Calculated properties

- ZrTi2N3 in I4/mmm, -1% biaxial strain in the (001) plane: DFT (PBEsol) density of states within about 0.2 eV of the Fermi level 0.376 states/eV per atom, energy relative to the unstrained cell 4.431 meV/atom, mean in-plane stress, positive in tension -7.129 GPa
- MnFeCoNi in #25, +1.6% biaxial strain in the (001) plane: DFT-LDA (remark: doubtful: the cells may be in different spin or electronic states, so their differences needn't come from the stated change) density of states within about 0.2 eV of the Fermi level 1.393 states/eV per atom, mean Fermi velocity 2.242 10⁵ m/s, spin polarisation near the Fermi level -11.85 %, largest spin moment on one atom 1.982 μB
- WTiCAl in #160: DFT-LDA density of states within about 0.2 eV of the Fermi level 0.592 states/eV per atom, mean Fermi velocity 3.302 10⁵ m/s
- WTiSe2Te2 in P3m1: PBE+D3(BJ) density of states within about 0.2 eV of the Fermi level 0.384 states/eV per atom
- LiPt6Pd in P4/mmm, -3% uniaxial strain along [001], other dimensions held: DFT (PBE) density of states within about 0.2 eV of the Fermi level 1.015 states/eV per atom, energy relative to the unstrained cell 12.44 meV/atom, uniaxial stress, positive in tension -8.946 GPa
- Hf<sub>6</sub>ReGa<sub>2</sub> in #189: DFT (PBE) density of states within about 0.2 eV of the Fermi level 0.999 states/eV per atom
- ordered W<sub>0.5</sub>Mo<sub>0.5</sub>N in #156, -3% biaxial strain in the (10-10) plane: DFT-LDA (remark: doubtful: the average over energy may be far from the value at the Fermi level itself, and can even change the other way) density of states within about 0.2 eV of the Fermi level 0.620 states/eV per atom
- Fe<sub>7</sub>Ni in #229: DFT (PBE) density of states within about 0.2 eV of the Fermi level 0.971 states/eV per atom, spin polarisation near the Fermi level -21.59 %, largest spin moment on one atom 2.566 μB
- SrTiI<sub>2</sub> in #164: DFT (PBEsol) density of states within about 0.2 eV of the Fermi level 0.843 states/eV per atom, mean Fermi velocity 2.201 10⁵ m/s
- SnSi<sub>2</sub>C<sub>3</sub> in #156: DFT-LDA density of states within about 0.2 eV of the Fermi level 0.316 states/eV per atom
- Sc<sub>4</sub>YN<sub>5</sub> in #139, +0.5% uniaxial strain along [001]: DFT (PBEsol) density of states within about 0.2 eV of the Fermi level 0.029 states/eV per atom, energy relative to the unstrained cell 0.298 meV/atom, uniaxial stress, positive in tension 1.766 GPa
- ordered W<sub>0.8</sub>Mo<sub>0.2</sub> in #12, +0.8% biaxial strain in the (100) plane: DFT (PBEsol) density of states within about 0.2 eV of the Fermi level 0.496 states/eV per atom, energy relative to the unstrained cell 3.230 meV/atom, mean in-plane stress, positive in tension 4.256 GPa